Simulation summary

* N adsorbed on clean Rh(100), coverage 13.9 nm⁻², in-plane supercell area: 1.15 nm2: r2SCAN+rVV10 (remark: a rebuilt layer, which a real surface needn't reach; its electronic state is in doubt; r2SCAN+rVV10's magnetism here may be an artefact; this method missed its lab check on level shifts) work function 5.50 eV, change in work function from the unmodified surface 0.29 eV